DFT results

[PBEsol] AlBi2O6Ti (Amm2, No. 38), -1% strain applied along the [010] axis: density of electronic states g(E) within roughly 0.2 eV on either side of the Fermi level = 0.362 states/eV per atom, spin polarisation near the Fermi level = 40.24 %, maximum site-projected spin moment = 0.377 μB, E_strain = 0.797 meV atom⁻¹, σ_uniaxial (tensile > 0) = -2.010 GPa
[PBEsol] GePt2Si (Pmc21, No. 26), (001) biaxial strain, ε = +2%: density of electronic states g(E) within roughly 0.2 eV on either side of the Fermi level = 0.283 states/eV per atom
[r2SCAN+rVV10] BrMoP (P-6m2, No. 187): density of electronic states g(E) within roughly 0.2 eV on either side of the Fermi level = 0.902 states/eV per atom
[LDA] CuBiSe2 (R-3m): density of electronic states g(E) within roughly 0.2 eV on either side of the Fermi level = 0.148 states/eV per atom, average v_F = 5.472 10⁵ m/s
[r2SCAN] Fe5Mn (P-3m1, No. 164), (0001) biaxial strain, ε = -0.75%: density of electronic states g(E) within roughly 0.2 eV on either side of the Fermi level = 0.484 states/eV per atom, spin polarisation near the Fermi level = 18.86 %, maximum site-projected spin moment = 2.403 μB
[optB88-vdW] C54 titanium disilicide (Fddd, No. 70), -1.5% strain applied along the [100] axis: density of electronic states g(E) within roughly 0.2 eV on either side of the Fermi level = 0.383 states/eV per atom, E_strain = 2.655 meV atom⁻¹, σ_uniaxial (tensile > 0) = -3.931 GPa
[PW91] TaNbTe4, sheet: density of electronic states g(E) within roughly 0.2 eV on either side of the Fermi level = 0.915 states/eV per atom
[PBE] BaNb3O6 (R3m, No. 160): density of electronic states g(E) within roughly 0.2 eV on either side of the Fermi level = 0.370 states/eV per atom
[LDA] AgAu3Pd4 (C2/m, No. 12): density of electronic states g(E) within roughly 0.2 eV on either side of the Fermi level = 0.633 states/eV per atom
[PBE] Al2NiRu (P4/mmm, No. 123), +4.5% shear, axes [100] and [001]: density of electronic states g(E) within roughly 0.2 eV on either side of the Fermi level = 0.349 states/eV per atom, average v_F = 5.277 10⁵ m/s, E_strain = 8.643 meV atom⁻¹, shear stress = 4.790 GPa
[PBE+D3(BJ)] NbPtSe2Te2 (Pm, No. 6), same cell size and shape as VPtSe2Te2: density of electronic states g(E) within roughly 0.2 eV on either side of the Fermi level = 0.581 states/eV per atom
[PBE] PdPt4Ni3 (P4mm): density of electronic states g(E) within roughly 0.2 eV on either side of the Fermi level = 1.463 states/eV per atom, spin polarisation near the Fermi level = -42.07 %, maximum site-projected spin moment = 0.776 μB
[PBEsol] V2SnSiH2 (Pmm2): density of electronic states g(E) within roughly 0.2 eV on either side of the Fermi level = 0.469 states/eV per atom
[r2SCAN] L12 Al3Lu: density of electronic states g(E) within roughly 0.2 eV on either side of the Fermi level = 0.296 states/eV per atom, Voigt–Reuss–Hill shear modulus = 74.82 GPa, E_VRH = 174.9 GPa, C11 = 184.1 GPa, C12 = 40.12 GPa, C44 = 76.75 GPa
[PBEsol] MnP-type nickel monosilicide: density of electronic states g(E) within roughly 0.2 eV on either side of the Fermi level = 0.255 states/eV per atom
[PBE] As2BaNi2 (C2/m, No. 12): density of electronic states g(E) within roughly 0.2 eV on either side of the Fermi level = 0.721 states/eV per atom
[AM05] Cl6CoRu, nanosheet: density of electronic states g(E) within roughly 0.2 eV on either side of the Fermi level = 0.932 states/eV per atom, spin polarisation near the Fermi level = -66.19 %, maximum site-projected spin moment = 0.498 μB
[PBE] AgCuNi4Sn2 (P4/mmm, No. 123), (100) biaxial strain, ε = -2%: density of electronic states g(E) within roughly 0.2 eV on either side of the Fermi level = 0.574 states/eV per atom, E_strain = 8.575 meV atom⁻¹, mean in-plane normal stress in the tension-positive convention = -5.074 GPa
[PBE] MoN5W4 (P-6m2, No. 187), (0001) biaxial strain, ε = -2%: density of electronic states g(E) within roughly 0.2 eV on either side of the Fermi level = 0.488 states/eV per atom, E_strain = 17.79 meV atom⁻¹, mean in-plane normal stress in the tension-positive convention = -14.53 GPa
[LDA] PtSe4Sn (P-3m1, No. 164), (0001) biaxial strain, ε = -0.5%: density of electronic states g(E) within roughly 0.2 eV on either side of the Fermi level = 0.171 states/eV per atom
[PW91] AuPd3 (I4/mmm): density of electronic states g(E) within roughly 0.2 eV on either side of the Fermi level = 1.397 states/eV per atom, average v_F = 2.524 10⁵ m/s
[PBEsol] PdSi4TiZr2 (Pm, No. 6), (010) biaxial strain, ε = -1.2%: density of electronic states g(E) within roughly 0.2 eV on either side of the Fermi level = 0.598 states/eV per atom, E_strain = 3.330 meV atom⁻¹, mean in-plane normal stress in the tension-positive convention = -2.666 GPa
[PBE] CFe4SnZr2 (P4/mmm, No. 123) (remark: doubtful: the average over energy may be far from the value at the Fermi level itself, and can even change the other way): density of electronic states g(E) within roughly 0.2 eV on either side of the Fermi level = 0.243 states/eV per atom
[LDA] TiNbGa2 (Pmmm), -2.25% biaxial strain in the (001) plane: density of electronic states g(E) within roughly 0.2 eV on either side of the Fermi level = 0.458 states/eV per atom, average v_F = 5.056 10⁵ m/s, E_strain = 15.15 meV atom⁻¹, mean in-plane normal stress in the tension-positive convention = -6.737 GPa